1. Ba2Mg(NH2)6 (space group R-3): r²SCAN formation energy per atom -0.6 eV per atom
2. BaZnW<sub>2</sub>Te<sub>6</sub> (space group Cmcm): r²SCAN formation energy per atom -0.3 eV per atom
3. Mg<sub>2</sub>VSe<sub>4</sub>F (space group Pnnm): r2SCAN+rVV10 formation energy per atom -1.4 eV per atom
4. SrSn6 (space group R-3m): r2SCAN+rVV10 formation energy per atom -0.2 eV per atom